Computed values

We ran r²SCAN on BaCa4Co2N4 (P4/ncc) (evaluated at temperature T = 300 K) and found that its third- to second-order force ratio F3/F2 in percent at classical thermal displacements is 20, its 4ph percentage of the scattering rate of heat-carrying modes is 5 and its percentage contribution of tunneling to thermal conductivity is 10. We ran r²SCAN+U on Fe(TeO3)F (P2_1/c) and found that its u_rms(O) along a at 298 K is 0.104 angstrom, its rms displacement of O along the b axis at 298 K is 0.104 angstrom, its rms thermal displacement of O atoms parallel to c at 298 K is 0.091 angstrom, its u_rms(F) along a at 298 K is 0.094 angstrom, its rms displacement of F along the b axis at 298 K is 0.097 angstrom and its rms thermal displacement of F atoms parallel to c at 298 K is 0.109 angstrom. We ran r²SCAN + spin-orbit coupling on holes in the valence band of alpha-rubidium azide and found that its Seebeck coefficient α for a doping density of 1e+18/cm³ at 900 K is 814 μV K⁻¹, its Seebeck coefficient α for a doping density of 1e+19/cm³ at 900 K is 616 μV K⁻¹, its Seebeck coefficient α for a doping density of 1e+20/cm³ at 900 K is 418 μV K⁻¹ and its Seebeck coefficient α for a doping density of 1e+21/cm³ at 900 K is 225 μV K⁻¹. We ran r²SCAN on Mo9Se11 (P6_3/m) and found that its rms thermal displacement of Mo atoms parallel to c at 298 K is 0.080 angstrom, its rms vibrational amplitude of molybdenum in a direction perpendicular to c at 298 K is 0.093 angstrom, its rms thermal displacement of Se atoms parallel to c at 298 K is 0.094 angstrom and its rms vibrational amplitude of selenium in a direction perpendicular to c at 298 K is 0.107 angstrom. We ran r²SCAN on La2Fe2S5 (Cmc2_1) and found that its 1D u_rms(La) at 298 K is 0.085 angstrom, its 1D u_rms(Fe) at 298 K is 0.110 angstrom and its 1D u_rms(S) at 298 K is 0.094 angstrom. We ran HSE06 + spin-orbit coupling on mobile electrons in MgHgTe2 (P-4m2) and found that its peak τ-scaled power factor σS²/τ at room temperature is 2.4 ×10¹⁰ W/(m K² s), its peak τ-scaled power factor σS²/τ at 600 K is 8.6 ×10¹⁰ W/(m K² s) and its peak τ-scaled power factor σS²/τ at 900 K is 18 ×10¹⁰ W/(m K² s). When Cs2SrV4O12 (P4/mmm) is calculated with r²SCAN, the mass-specific isochoric heat capacity at 298 K is 0.480 J g⁻¹ K⁻¹. We ran r²SCAN+rVV10 on LiCaBi (Pnma) (evaluated at temperature T = 300 K) and found that its upper cut-off frequency enclosing 50% of the integrated spectral thermal conductivity κ(ω) is 38 cm^-1 and its upper cut-off frequency enclosing 90% of the integrated spectral thermal conductivity κ(ω) is 71 cm^-1. When CaMgIn4S8 (R3m) is calculated with r²SCAN, the electron polaron coupling constant α is 0.668, the electron polaron binding energy Ep is 25 meV, the polaronic electron mass is 0.17 m_0, the hole polaron coupling constant (Froehlich alpha) is 1.85, the h⁺ polaron binding energy is 69 meV and the hole polaron effective mass is 1.6 m_0. When TbMoO4Cl (C2/m) (evaluated at temperature T = 300 K) is calculated with r²SCAN, the lattice thermal conductivity (kL) is 2.0 W/mK, the κ_lat without phonon-isotope scattering is 2.0 W/mK, the lattice thermal conductivity at a crystallite size of 100 nm is 1.7 W/mK, the lattice thermal diffusivity is 1.1 mm²/s, the heat capacity at constant volume (Cv) is 1.88 MJ/(m³ K) and the specific-heat-weighted anharmonic phonon linewidth in percent of frequency is 4.3. When Lu2Ti2O7 (P21) is calculated with r²SCAN (remark: without LO-TO splitting), the highest optical phonon frequency at Γ is 821 cm^-1. We ran r²SCAN on Ba2CaC6O6N6 (R-3) and found that its frequency of the strongest Raman-active phonon is 175 cm^-1, its percentage contribution of the strongest mode to the total integrated Raman intensity is 31, its Raman efficiency dS/dΩ of the most intense line is 110 ×10⁻⁹ per cm per sr, its Raman efficiency summed over all modes is 360 ×10⁻⁹ per cm per sr and its average electronic contribution to the dielectric constant is 3.20. We ran r²SCAN on Rh4AlSi3 (R3) and found that its energy below which phonons contribute half of the electrical resistivity at 77 K is 14 meV. We ran r²SCAN + spin-orbit coupling on holes in the valence band of In5As3Se3 (Pmm2) (remark: The undoped crystal's own electrons and holes change the coefficient by 10 μV/K or more up to 10¹⁹ per cm³ at 600 K and up to 10¹⁹ at 900 K, and the second set's often at heavier doping and lower temperature too. Those values, of which some even have their sign reversed, hang on the gap, and on giving electrons and holes the same relaxation time. r2SCAN usually makes a gap too narrow. HSE06 gives these bands a gap of 0.85 eV) and found that its Seebeck coefficient α for a doping density of 1e+18/cm³ at 600 K is 83 μV K⁻¹, its Seebeck coefficient α for a doping density of 1e+19/cm³ at 600 K is 403 μV K⁻¹, its Seebeck coefficient α for a doping density of 1e+20/cm³ at 600 K is 220 μV K⁻¹ and its Seebeck coefficient α for a doping density of 1e+21/cm³ at 600 K is 66 μV K⁻¹. When CuZn2GaS4 (I-42m) (evaluated at temperature T = 600 K) is calculated with r²SCAN, the heat-carrier mean free path (median) is 130 nm, the median group velocity of heat-carrying phonons is 2.9 km s⁻¹ and the median heat-carrier lifetime is 43 ps. We ran r²SCAN on NbPd2 (Immm) and found that its energy below which phonons contribute half of the electrical resistivity at 77 K is 16 meV.